Computed values

Within DFT-r2SCAN, Ge on the Sb site (GeSb) in RuZr₅Sb₃ (No. 193) (1 of 12 replaced) is found to have a length of lattice vector a of 8.649 Å, a cell parameter along the c axis of 5.864 Å, a ⟨d⟩ from the doped site to its 13 NNs of 3.156 Å and a change in average atomic volume of -0.879 %.
Within DFT-PBEsol, Hg on the Zn site (HgZn) (site 2 of 3) in Zn₃CdCsAs₃ (No. 25) (1 of 12 replaced) is found to have a calculated HOMO-LUMO gap of 0.000 eV.
Within DFT-r2SCAN, Al₃In₂P₄Sb(0 1 0) surface (No. 8) (8.2 Å slab) is found to have a calculated band-gap energy of 1.6 eV.
MoW₂(1 0 1) surface (No. 139) (11.9 Å slab) was studied in PET-OMAD-S (machine-learned potential), where its γ_surf equals 3.7 J/m^2.
Pd substituting for Cu (8-fold site) in Sr5Cu3 (Fmmm) (1 in 12) was studied in WC (remark: doubtful: it includes the strain energy of another functional's geometry), where its substitution energy E_sub equals -1.5 eV.
A (001) thin film of AgBS₂ (approximately 9 Å thick, indexed in the ordered unit cell, with Te on the outermost S sites) was studied in WC, where its calculated minimum vertical band gap equals 1.523 eV.
Within DFT-PBEsol, IrPtGe2 (P21/m) is found to have a formation energy from the elements of -0.5 eV/atom.
Within MS2, AuK (No. 221) is found to have a volume per atom of 30 Å³/atom.